compound; symmetry; case; theory; remark; result
NaBaZrBiO6; P42/mmc; -; PBE; -; cell volume per atom 15 A^3/atom
YFe2; P6_3/mmc, hexagonal; spin polarisation off; PBE; -; DOS near EF (about ±0.4 eV) 1.719 states/eV per atom
BaAlGe; P-6m2, hexagonal; -; PBEsol; -; "DOS near EF (about ±0.2 eV) 0.565 states/eV per atom; average vF 4.356 10⁵ m/s; shear modulus (VRH average) 36.16 GPa; VRH Young's modulus 86.52 GPa; c11 108.6 GPa; c12 30.50 GPa"
AlNi; R-3m, rhombohedral; -; PBE; doubtful; average vF 6.189 10⁵ m/s